{"compound": "orthorhombic VTiSi4", "space_group": "F222", "system": "(110) slab, film 8.1 angstroms in thickness", "method": "AM05", "remark": "doubtful: it includes the strain energy of another functional's geometry", "surface formation energy [J m-2]": 2.76}
{"compound": "orthorhombic TiO2 (titania)", "space_group": "Pnma", "system": "(001) slab, film 13.5 angstroms in thickness", "method": "PBEsol+U", "remark": "doubtful: it includes the strain energy of another functional's geometry", "surface formation energy [J m-2]": 0.84, "expt.": "TiO2 (rutile, P42/mnm): mean surface energy = 2.2 J/m² (surface enthalpy)"}
{"compound": "alpha-dicobalt silicide", "system": "(100) slab, film 9.6 angstroms in thickness", "method": "r2SCAN meta-GGA", "remark": "doubtful: it includes the strain energy of another functional's geometry", "surface formation energy [J m-2]": 2.37}
{"compound": "IrCoCdSi", "space_group": "P4mm", "system": "(110) surface, 4.0 Å film", "method": "PET-OMat-S (machine-learned potential)", "surface formation energy [J m-2]": 1.45}
{"compound": "WN", "space_group": "P63mc", "system": "(10-10) surface, 7.6 Å film", "method": "rev-vdW-DF2", "remark": "doubtful: it includes the strain energy of another functional's geometry", "surface formation energy [J m-2]": 1.71}
{"compound": "InAlS3", "space_group": "R-3", "system": "(10-10) surface, 7.3 Å film", "method": "DFT-LDA", "remark": "doubtful: it includes the strain energy of another functional's geometry", "surface formation energy [J m-2]": 0.51}
{"compound": "tetragonal SnRh2Ir", "space_group": "I4/mmm", "system": "(100) slab, film 4.0 angstroms in thickness", "method": "r2SCAN meta-GGA", "remark": "doubtful: it includes the strain energy of another functional's geometry", "surface formation energy [J m-2]": 1.72}
{"compound": "TaNbC2", "space_group": "P-6m2", "system": "(11-20) surface, 6.1 Å film", "method": "PW91", "remark": "doubtful: it includes the strain energy of another functional's geometry", "surface formation energy [J m-2]": 2.47}